Task: estimate the LDA result for RuRhCo6 (space group Pmm2, orthorhombic).
Answer: mean density of states in a window of roughly ±0.2 eV centred on E_F 1.137 states/eV per atom, spin polarization P close to the Fermi level -9.43 % and maximum atom-resolved spin moment 1.688 μB